DFT results

When ScAgI4 in P2/m is calculated with r²SCAN+rVV10, the energy above hull is 30 meV/atom, the cohesive energy is 3.22 eV/atom, the density is 5.23 g/cm³ and the formation energy with spin-orbit coupling is -1.001 eV/atom.